Computed values

| Crystal | Case | Functional | Remark | Transition level (2+/0) below E_c [eV] | Transition level (2+/0) above E_v [eV] |
|---|---|---|---|---|---|
| defect of charge +2 consisting of holes self-trapped as a peroxide in non-crystalline InGaZnO4 | on atoms within a few Å of an O site at the top of the valence band, originally bonded to Zn at 1.95 Å, Ga at 1.95 Å, Zn at 2.00 Å, In at 2.17 Å | r²SCAN | a learned potential made the glass; not checked against measurements, and a related check on crystals missed; one site in one model; the holes would rather be in the valence band | 1.64 | -0.40 |